Simulation summary

CoAl intermetallic (Pm-3m), freestanding 2.4 nm (110) film, 12-atomic-layer film with current flowing along [1-10] at 300 K
functional: RPBE on rescaled PBEsol geometries
remark: not checked against measurements
ballistic conductance per unit width at E − EF = -0.2 eV: 13.1 G₀/nm
ballistic conductance per unit width at E − EF = -0.1 eV: 11.5 G₀/nm
ballistic conductance per unit width at E − EF = +0.1 eV: 13.2 G₀/nm
ballistic conductance per unit width at E − EF = +0.2 eV: 17.5 G₀/nm